* ordinary-density a-SiO2 from a bond-switching model, with one extra Rh atom, charge state 0, averaged over the lowest-energy site in each cell: r2SCAN+rVV10 on r2SCAN geometries (remark: not checked against measurements; the glass is a bond-switching model) E_sol (ref. bulk Rh) 3.79 eV, E_sol vs. isolated Rh atom -2.00 eV
* cubic nickel disilicide [Fm-3m], Fe substituting for Si (Fe_Si), rich limits from the elemental reference phases or the onset of spontaneous vacancy formation, neglecting secondary compound phases: PBEsol on r2SCAN geometries (remark: not checked against measurements) defect formation energy of dissolved Fe, Ni-rich chemical potentials, bulk Fe reference -0.38 eV, defect formation energy of dissolved Fe, Si-rich chemical potentials, bulk Fe reference 0.30 eV
* orthorhombic rhodium monosilicide [Pnma], Ta substituting for Si (Ta_Si), rich limits from the elemental reference phases or the onset of spontaneous vacancy formation, neglecting secondary compound phases: r²SCAN (remark: not checked against measurements) defect formation energy of dissolved Ta, Rh-rich chemical potentials, bulk Ta reference 0.45 eV, defect formation energy of dissolved Ta, Si-rich chemical potentials, bulk Ta reference 2.15 eV
* hexagonal titanium diboride [P6/mmm], Fe substituting for Ti (Fe_Ti), rich limits from the elemental reference phases or the onset of spontaneous vacancy formation, neglecting secondary compound phases: optB86b-vdW on r2SCAN geometries (remark: not checked against measurements; may not be converged with the cell's size) defect formation energy of dissolved Fe, Ti-rich chemical potentials, bulk Fe reference 3.70 eV, defect formation energy of dissolved Fe, B-rich chemical potentials, bulk Fe reference 0.41 eV